Crystal; Case; Theory; Remark; Infrared intensity per cell for polarization perpendicular to the surface [km/mol]
low-cristobalite SiO2(101) (single-silanol coverage: 4.9 nm⁻²); band of the Si-O stretch of OH bonded to Hf and Si (one mode per cell) at the reacting site before the step O-HfCl3* + tBuOH → O-HfCl2(OtBu)* + HCl (earlier: HfCl4 binds at O-H and loses Cl as HCl), lateral cell size 1.6 nm²; DFT (PBEsol); "not checked against measurements; less sure, as it couples to atoms that were held"; 40